| Crystal | Space group | Theory | Result | expt. |
|---|---|---|---|---|
| chromium antimonate | I4_1md | r2SCAN | calculated smallest direct gap 1.66 eV | - |
| Na2Al3Ti2O9 | Cm | HSE06 | calculated smallest direct gap 2.04 eV | - |
| NaAlH2 | Cmcm | r2SCAN | calculated smallest direct gap 0.94 eV | - |
| K3MnCrO8 | R3m | HSE06 | calculated smallest direct gap 2.10 eV | - |
| Cs3Rb2Br2Cl3 | I4/mmm | HSE06 | calculated smallest direct gap 5.79 eV | - |
| gahnite (zinc aluminate) | - | HSE06 | calculated smallest direct gap 5.98 eV; D_calc 4.62 g/cc; E_compound − E_competing phases -70 meV/atom | density = 4.62 g/cm³ (gahnite, 298 K, specific gravity) |
| Pb2MnNbO6 | P1 | PBE+U | calculated smallest direct gap 0.98 eV | - |
| Be5Cl6F4 | I-4 | HSE06 | calculated smallest direct gap 7.77 eV | - |
| Ac6NiI10 | P-1 | HSE06 | calculated smallest direct gap 0.48 eV | - |
| Cs2InGaH4 | Pmma | HSE06 | calculated smallest direct gap 0.95 eV | - |
| technetium tetrabromide | P2/c | HSE06 | calculated smallest direct gap 2.26 eV | - |
| ZnBe2Cl6 | P-4n2 | PBE | calculated smallest direct gap 4.97 eV | - |
| HfTa2O6F2 | Cm | HSE06 | calculated smallest direct gap 5.38 eV | - |
| Ag2BaSnSe4 | I222 | HSE06 | calculated smallest direct gap 1.23 eV | - |
| K2CrF4 | I4/mmm | HSE06 | calculated smallest direct gap 3.20 eV | - |
| Rb2La2ZnTe5 | C2/m | r2SCAN+rVV10 | calculated smallest direct gap 2.03 eV | - |
| Li4Sr3Si2N6 | C2/m | HSE06 | calculated smallest direct gap 3.34 eV | - |
| In4P2S3 | Imm2 | HSE06 | calculated smallest direct gap 1.73 eV | - |
| Cs2GeI4Cl2 | I4/mmm | HSE06 | calculated smallest direct gap 0.60 eV | - |
| barium diuranate | I4/mmm | r2SCAN | calculated smallest direct gap 1.77 eV | - |
| Li2CoI4 | I-42m | r2SCAN+U+rVV10 | calculated smallest direct gap 2.63 eV | - |
| Ba2PuTaO6 | Fm-3m | HSE06 | calculated smallest direct gap 1.97 eV | - |
| Ag2PdCl5 | P-1 | HSE06 | calculated smallest direct gap 1.03 eV | - |
| CaPt(BO3)2 | R-3 | HSE06 | calculated smallest direct gap 4.29 eV | - |